Formula  Space group  Theory  Remark  net magnetic moment μ [μB/atom]
K2Ca(HF2)4  P4/nnc, No. 126  r²SCAN  -  0.0
La2(CN2)3  R-3c  HSE06  -  0.0
Ba2PtZrO6  Fm-3m, No. 225  r2SCAN+rVV10  -  0.0
Na3SbO  P21  r2SCAN+rVV10  -  0.0
hafnium titanate  Cmmm, No. 65  r²SCAN  -  0.0
Ru3Ge  P4/mmm, No. 123  r²SCAN  -  0.0
LaBi2Cu3O3S3  Pmmn, No. 59  r²SCAN  -  0.0
Al23VTe13S23  P1, No. 1  r²SCAN  the magnetic order is undecided  0.0
Ho3Ni6Ge2  Im-3m  r²SCAN  4f moments left out  0.0
Al6Zr20N15  Amm2, No. 38  PBEsol  -  0.0
Hf5Ta2SnC6Sb  R3m  r²SCAN  -  0.0
KNaMgSnSe4  P422, No. 89  r2SCAN+rVV10  -  0.0
RbY2BiTe2  P-3m1, No. 164  r2SCAN+rVV10  -  0.0
Ba2Sr4Hf3O10S2  Cmce, No. 64  r²SCAN  -  0.0
YPt2Ga  P63/mmc  r²SCAN  -  0.0
Zr4Zn5Al9  Cmmm  r²SCAN  -  0.0
Ba3Nb32VO56  Pm, No. 6  r²SCAN  the magnetic order is undecided  0.0
antimony tritelluride  P-3c1, No. 165  r2SCAN+D4  -  0.0
hexagonal zirconium(II) oxide  -  r²SCAN  -  0.0
LiRuTeO6  P-31c, No. 163  r²SCAN  -  0.0
BaScGe  P4/nmm  r²SCAN  -  0.3
CsPt2Si2  Fmmm, No. 69  r²SCAN  -  0.0
Zn(HF)F2·H2O  Cmc21, No. 36  HSE06+D3  -  0.0
K2Zn21Se22  P-4m2, No. 115  r2SCAN+rVV10  -  0.0